First-principles data

Within DFT-r2SCAN, NbPt8Ga2 (C2/m) is found to have a bulk resistivity times mean free path along the axis where the product is largest of 21.3 ×10⁻¹⁶ Ω m².
CoPtGeAs (P3m1) was studied in DFT-r2SCAN, where its bulk resistivity times mean free path along the axis where the product is largest equals 17.1 ×10⁻¹⁶ Ω m².
Within DFT-r2SCAN, Pd8Ga2Sn (Immm) is found to have a bulk resistivity times mean free path along the axis where the product is largest of 14.8 ×10⁻¹⁶ Ω m².
Within DFT-r2SCAN, Sr2MgGa3Ge4 (P-4m2) is found to have a bulk resistivity times mean free path along the axis where the product is largest of 107 ×10⁻¹⁶ Ω m².
Within DFT-r2SCAN, Pd6Zn5In (Cmmm) is found to have a bulk resistivity times mean free path along the axis where the product is largest of 15.1 ×10⁻¹⁶ Ω m².
ScZrRuZn (P4mm) was studied in DFT-r2SCAN, where its bulk resistivity times mean free path along the axis where the product is largest equals 14.1 ×10⁻¹⁶ Ω m².
Within r2SCAN+rVV10, Ba2Pd3AuSb4 (P-4m2) is found to have a bulk resistivity times mean free path along the axis where the product is largest of 32.8 ×10⁻¹⁶ Ω m².
Ti2NbPtN (P4/mmm) was studied in DFT-r2SCAN, where its bulk resistivity times mean free path along the axis where the product is largest equals 17.0 ×10⁻¹⁶ Ω m² and its spin polarization of the current equals -9 %.
BaTa12S16 (Cm) was studied in DFT-r2SCAN, where its bulk resistivity times mean free path along the axis where the product is largest equals 795 ×10⁻¹⁶ Ω m².
AgAu4Sn (C2/m) was studied in DFT-r2SCAN, where its bulk resistivity times mean free path along the axis where the product is largest equals 15.3 ×10⁻¹⁶ Ω m².
LaSc5 (Cm) was studied in DFT-r2SCAN, where its bulk resistivity times mean free path along the axis where the product is largest equals 52.6 ×10⁻¹⁶ Ω m².
Within DFT-r2SCAN, Y3Rh9Sn3B2 (P-62m) is found to have a bulk resistivity times mean free path along the axis where the product is largest of 43.0 ×10⁻¹⁶ Ω m².
Cs2PaPuS4 (P2/m) was studied in r2SCAN+rVV10, where its bulk resistivity times mean free path along the axis where the product is largest equals 226 ×10⁻¹⁶ Ω m² and its spin polarization of the current equals 97 %.
PdGaAl (I4mm) was studied in DFT-r2SCAN, where its bulk resistivity times mean free path along the axis where the product is largest equals 25.7 ×10⁻¹⁶ Ω m².
Pt5ZnAs (P4/mmm) was studied in DFT-r2SCAN, where its bulk resistivity times mean free path along the axis where the product is largest equals 15.8 ×10⁻¹⁶ Ω m².
Within DFT-r2SCAN, Pd2CuSi4 (R-3m) is found to have a bulk resistivity times mean free path along the axis where the product is largest of 14.3 ×10⁻¹⁶ Ω m².